Formula, Case, Method, Remark, "Infrared intensity (per cell, summed over both in-plane directions) [km/mol]"
(101) surface of α-cristobalite SiO2 with 4.9 Q³ silanols/nm², "band of the twist of SiH2 bonded to Cl and O (one mode per cell) at the reacting site after the step O-SiMe3* + SiH2Cl2 → O-SiH2Cl* + SiMe3Cl (earlier: SiMe3(NMe2) binds at O-H and loses NMe2 as HNMe2), simulation cell of 1.6 nm²", DFT-PBEsol, "not checked against measurements; the product may have lower forms; rough, from few k-points", 250